Calculated properties

- cubic RhRuY2 (Fm-3m): r2SCAN unscreened plasma frequency 6.01 eV, rms Fermi velocity ⟨v_F²⟩^(1/2) 7.63 ×10⁵ m/s, ρ0λ product 10.7 ×10⁻¹⁶ Ω m²